Simulation summary

LAK on r2SCAN geometries run on P-4m2 InAlP2 with 6.8×10²⁰ Si atoms/cm³ occupying 6.25% of the In positions, ordered alloy, periodically repeated neutral dopants, lattice constants fixed at the undoped r2SCAN values, no SOC (remark: not checked against measurements) finished: energy of the conduction valley at 0.21 of the way from Γ to Z relative to the band edge (undoped host) = 0.137 eV, change on doping in the energy of the conduction valley at 0.21 of the way from Γ to Z relative to the band edge = -0.047 eV, energy of the conduction valley at R relative to the band edge (undoped host) = 0.323 eV, change on doping in the energy of the conduction valley at R relative to the band edge = -0.145 eV